DFT results

Co5Ge3 (P63/mcm)
functional: DFT-LDA
theoretical band gap E_g: 0.00 eV

Ag4Ga4TeSSe6 (P1)
functional: HSE12
theoretical band gap E_g: 0.00 eV